Computed values

compound, case, method, remark, result
"germanium-doped Ga2O3 in the α (R-3c) phase (Ge on 6.25% of Ga sites, 2.6×10²¹ Ge atoms per cm³)", "periodic array of neutral dopants, at the undoped r2SCAN lattice, no spin-orbit coupling", HSE06 on r2SCAN geometries, not checked against measurements, height of the Fermi level above the conduction band bottom in the undoped crystal with the same free-electron density and a uniform neutralising background 1.926 eV
"silicon-doped Ga2O3 in the α (R-3c) phase (Si on 6.25% of Ga sites, 2.6×10²¹ Si atoms per cm³)", "periodic array of neutral dopants, at the undoped r2SCAN lattice, no spin-orbit coupling", TASK on r2SCAN geometries, not checked against measurements, "Fermi level relative to the conduction band minimum in the rigid-band model of the undoped host with the same number of electrons 1.726 eV; DOS at the Fermi level in the rigid-band approximation (undoped host, same electron density) 3.1e+21 per eV per cm³"
rutile GeO2 (P42/mnm) with a 6.25% W fraction on the Ge sublattice (2.2×10²¹ cm⁻³), "periodic array of neutral dopants, at the undoped r2SCAN lattice, site symmetry mmm, no spin-orbit coupling", DFT (r2SCAN), "not checked against measurements; another form is close in energy, and other methods may prefer it; the band is ill-defined, so it's taken as rigid; dopant states pin the Fermi level, so the carrier count is an estimate", electron Fermi energy referenced to the conduction band edge 0.167 eV
InGaZnO4 (R3m) containing 1.4×10²¹ cm⁻³ of Ce_Zn defects (11.1% of Zn sites), "crystal with Ga and Zn in separate layers, periodic array of neutral dopants, at the undoped r2SCAN lattice, no spin-orbit coupling", LAK on r2SCAN geometries, not checked against measurements, height of the Fermi level above the conduction band bottom in the undoped crystal with the same free-electron density and a uniform neutralising background 1.312 eV
W-doped cubic SrTiO3 (Pm-3m) with 12.5% of the Ti sites substituted (2.1×10²¹ cm⁻³), "periodic array of neutral dopants, at the undoped r2SCAN lattice, no spin-orbit coupling", HSE06 on r2SCAN geometries, not checked against measurements, "Fermi level relative to the conduction band minimum in the rigid-band model of the undoped host with the same number of electrons 0.378 eV; DOS at the Fermi level in the rigid-band approximation (undoped host, same electron density) 1.6e+22 per eV per cm³"
silicon-doped InAlP2 (P-4m2) with [Si_Al] = 1.4×10²¹ cm⁻³ (12.5% of that sublattice), "ordered alloy, periodic array of neutral dopants, at the undoped r2SCAN lattice, no spin-orbit coupling", HSE06 on r2SCAN geometries, not checked against measurements; the Fermi level is uncertain; the sampled k-points may miss some valleys, electron Fermi energy referenced to the conduction band edge 0.355 eV
tellurium-doped GaAlAs2 (P-4m2) with [Te_As] = 1.4×10²¹ cm⁻³ (6.25% of that sublattice), "ordered alloy, periodic array of neutral dopants, at the undoped r2SCAN lattice, no spin-orbit coupling", HSE06 on r2SCAN geometries, not checked against measurements; the sampled k-points may miss some valleys, electron Fermi energy referenced to the conduction band edge 0.496 eV
cubic BN (F-43m) with Si on 1.56% of the B sites (1.3×10²¹ cm⁻³), "periodic array of neutral dopants, at the undoped r2SCAN lattice, no spin-orbit coupling", DFT (r2SCAN), not checked against measurements, electron Fermi energy referenced to the conduction band edge 0.471 eV